With PBEsol+D3(BJ), we obtain for CsKTeF₆ (P312) a CBM effective mass of 1.97 m_0.

Calculations on SeBr₃ (Cm) with rev-vdW-DF2 (remark: doubtful) yield a CBM effective mass of 1.54 m_0.

Calculations on ZrTiPt2Si2 (R3m) with r2SCAN yield a CBM effective mass of 0.48 m_0.

With r2SCAN, we obtain for K2Ti4O9 (C2/m) a CBM effective mass of 2.53 m_0.

With MS1, we obtain for HgB₄O₇ (Cmcm) a CBM effective mass of 0.78 m_0.

With SG4, we obtain for ScSeCl7 (P1) (remark: doubtful) a CBM effective mass of 3.73 m_0.

Calculations on chalcopyrite CdSiAs₂ (I4̄2d) (biaxially strained by -0.75% in the (100) plane) with vdW-DF2 yield a CBM effective mass of 0.04 m_0.

With r2SCAN+D3(BJ), we obtain for C2N2S2Se (Pnma) (at 1.5 GPa) a CBM effective mass of 0.72 m_0.

With r2SCAN+D4, we obtain for GaSCl (Amm2) (+0.75% biaxial strain in the (001) plane) a CBM effective mass of 0.32 m_0.

With LDA+SOC, we obtain for Ne (Im3̄m) (at 2 GPa) a CBM effective mass of 0.73 m_0. When Ne (solid, Fm-3m) at ambient pressure is measured, the electron mass is 0.5 m_e (from Wannier series of CH3I impurity, impurity exciton spectra).

With PBEsol, we obtain for MgSnN2 (R-3m) a CBM effective mass of 0.17 m_0.

With MVS, we obtain for coesite (SiO₂) a CBM effective mass of 0.48 m_0. Experiment gives SiO2 (amorphous) an electron mass of 0.5 m_e (film, tunnelling effective mass, thermally grown thin oxide, Fowler-Nordheim tunnelling).

Calculations on NaSrHgBi (F4̄3m) (-4.5% (001) biaxial strain, out-of-plane dimension fixed) with r2SCAN yield a CBM effective mass of 0.25 m_0.

With LDA, we obtain for C₃H₁₂AlN (R3m) (+3.6% (112̄0) biaxial strain, out-of-plane dimension fixed) (remark: doubtful) a CBM effective mass of 1.92 m_0.

With rev-vdW-DF2, we obtain for SnC₂O₄ (C2/c) (biaxially strained by -1.5% in the (001) plane) (remark: doubtful) a CBM effective mass of 4.05 m_0.

With r2SCAN, we obtain for Au2MgGeS4 (Pmn21) (remark: doubtful) a CBM effective mass of 0.60 m_0.

With HSE06, we obtain for BaSbO₃ (C2/m) (remark: doubtful) a CBM effective mass of 0.28 m_0.

With r2SCAN, we obtain for LuNbO₄ (I4₁/amd) a CBM effective mass of 1.03 m_0.

Calculations on Sc3InN4 (C2/c) with PBEsol yield a CBM effective mass of 0.40 m_0.

Calculations on ScSbSe₃ (P2₁/m) (biaxially strained by +1.6% in the (001) plane) with rVV10 yield a CBM effective mass of 0.62 m_0.

With PBEsol, we obtain for ordered Ge₀.₁₂₅Si₀.₈₇₅ (Cm) (biaxially strained by -0.8% in the (010) plane) a CBM effective mass of 0.26 m_0.

Calculations on CO₂ (Pbcn) with vdW-DF2 yield a CBM effective mass of 0.72 m_0.

With PBEsol, we obtain for CsScS2 (P63/mmc) a CBM effective mass of 0.52 m_0.

With HSE06+D3, we obtain for C6H16O4P2 (P-1) a CBM effective mass of 1.07 m_0.